When the initial uptake of RuO4 after the inhibitor CF3COOH (100 Pa; a layer with a one-molecule gap in each cell wherever it stays) on pristine TiN(100) compared to amorphous Si<sub>3</sub>N<sub>4</sub> bearing NH<sub>2</sub> (4.3 nm⁻²) and NH (4.3 nm⁻²) (precursor partial pressure 10 Pa) is calculated with transition-state theory on optB88-vdW//r2SCAN+rVV10 (no better than guessing on published processes) (remark: r2SCAN+rVV10 missed its lab check on sticking probabilities; first steps on ideal surfaces, not a film's selectivity; one patch of a glass that a learned potential made; the slab has a lower form; this approach missed its lab check on selectivity; uptake on Si3N4 is rough; uptake on TiN(100) is rough), the lg of the uptake rate on TiN(100) relative to that on Si<sub>3</sub>N<sub>4</sub>, at 150 °C is 53.5, the lg of the uptake rate on TiN(100) relative to that on Si<sub>3</sub>N<sub>4</sub>, at 250 °C is 43.9 and the lg of the uptake rate on TiN(100) relative to that on Si<sub>3</sub>N<sub>4</sub>, at 350 °C is 37.3.